Computed values

r2SCAN+rVV10 predicts that the reaction Ti-O + H2 → Ti-H + H-O of one molecule with one Ti-O bond in amorphous phase of TiO2 (at one 1.83 Å bond picked for a low transition state, with the attacked Ti bonded to 6 O, and the leaving O to 2 Ti at an angle of 146° to the bond, in the product) (remark: a learned potential made the glass; other bonds change too; reducing the cations instead may be far more favourable; the attacked bond doesn't fully break) has a Ti(attacked)–O(leaving) distance of 1.99 Å, a distance between the attacked Ti and the attacking H of the molecule of 1.88 Å, an attacking hydrogen–transferred hydrogen separation of 2.70 Å and a r(leaving O···transferred H) of 1.02 Å.